Simulation summary

| compound | symmetry | system | functional | remark | result |
|---|---|---|---|---|---|
| WC-type MoN | P-6m2 | (11-20) facet, 12.8 Å thin film | WC | doubtful: it includes the strain energy of another functional's geometry | E_surf 2.21 J m⁻² |
| ε-InSe | P-6m2 | neutral Se vacancy (site 2 of 2), 32-atom cell | PBE+D3(BJ) | - | average outward breathing displacement of the defect's nearest neighbours -0.267 Å; maximum host-atom displacement 0.271 Å |
| Bi6Se2STe6 | - | 2D slab | PBE | - | E_vac − E_VBM 4.69 eV |
| B1 ZnO | - | (110) facet, 9.2 Å thin film | rigid-ion Morse (force field) | - | E_surf 1.94 J m⁻² |
| Mo3S4SeTe | Cm | 2D slab, 1 monolayer | PBE+D3(BJ) | - | calculated E_gap 1.62 eV |
| Bi2Mo3Zr3 | R32 | neutral Bi monovacancy, 32-atom cell, chemical potentials of the pure elements | PET-OMat-S (machine-learned potential) | - | ΔE_f 2.23 eV |
| phenacite-type Ge3N4 | - | (0001) facet, 7.7 Å thin film | PBE0@PBE | - | E_vac − E_CBM 4.50 eV |
| Ge5SiN8 | R-3m | - | PBE | doubtful: it includes the strain energy of another functional's geometry | enthalpy of formation -0.09 eV atom⁻¹ |
| Ga4Te2SeS | P3m1 | neutral H interstitial defect, simulation box of 32 atoms | PBE+D3(BJ) | - | maximum host-atom displacement 0.726 Å |
| ordered Hf0.25Zr0.75O2 | C222 | - | PBEsol | - | cell volume per atom 14.1 A^3/atom |
| Al6Ag | R-3 | (11-20) facet, 3.8 Å thin film | PBEsol | - | E_surf 1.03 J m⁻² |
| Sb2SeTe2 | R3m | 2D slab, 2 ML | r2SCAN+D4 | doubtful | E_vac − E_VBM 4.56 eV |
| ZnPbSSe | P3m1 | (11-20) facet, 3.9 Å thin film | HSE06 | doubtful: the cells may differ in a second way, such as a distortion that only some of them made, so their differences needn't come from the stated change | calculated smallest valence-to-conduction band gap at the same k-point 3.501 eV |
| ordered TiSi0.5Ge0.5 | P-6m2 | (11-20) facet, 7.0 Å thin film | LDA | doubtful: it includes the strain energy of another functional's geometry | E_surf 1.76 J m⁻² |
| CaF2 | Pnma | neutral F monovacancy (3-fold site), 24-atom cell, F-rich growth conditions | PBEsol | - | ΔE_f 6.56 eV |
| L11 PdPt | - | (11-20) facet, 8.4 Å thin film | LDA | - | electronic DOS in a window of about ±0.2 eV centered on the Fermi energy 2.084 states/eV per atom |
| GaAl3PAs3 | Cm | (010) surface, 4.0 Å film | PBEsol+D3(BJ) | - | E_vac − E_CBM 3.64 eV |
| Cd2MgC3N6 | C2/m | (010) facet, 10.3 Å thin film | PBEsol | - | E_surf 0.52 J m⁻² |
| PbAg3Y3Si2 | P-6 | - | PBE | - | energy relative to the composition-weighted average of YAgPb and YAgSi in their P-62m forms 29.97 meV per atom |
| Ti2ZnSi | Pmmm | (110) surface, 9.0 Å film | optB88-vdW | - | calculated E_gap 0.00 eV |
| AlScO3 | R3c | - | PBEsol | - | enthalpy of formation -3.34 eV atom⁻¹ |
| InGaSe2 | P-3m1 | - | PET-MAD-S 1.6+D3(BJ) (machine-learned potential) | - | G_H 17.48 GPa; aggregate Young's modulus Y (VRH) 44.08 GPa; stiffness matrix element C11 80.62 GPa; stiffness matrix element C12 24.09 GPa; stiffness matrix element C13 10.98 GPa; stiffness matrix element C33 41.70 GPa |
| Ti5Zr | P-6m2 | Ta dopant on a Zr site, 1 in every 4 substituted | PBEsol | - | cell parameter a 2.933 Å; cell parameter along the c axis 14.09 Å; average distance from the dopant site to its 12 nearest neighbors 2.968 Å; volume change per atom -1.017 % |
| ilmenite SnMgO3 | - | (11-20) facet, 5.3 Å thin film | HSE06 | - | E_vac − E_VBM 7.99 eV |